Simulation summary

[r²SCAN on HSE06 geometries] α-quartz SiO2 (space group P3221), Mg on Si's site next to N on O's site, charge -1, spin 1, about C1 symmetry, nucleus: O with 1 Si at 1.56 Å and 1 Mg at 1.86 Å, 2.91 Å from the atom with the most spin: electric quadrupole interaction constant eQV_zz/h of O-17 = -2.22 MHz, ∫(ρ↑ − ρ↓) dV over the atom's Voronoi cell = 0.026 electrons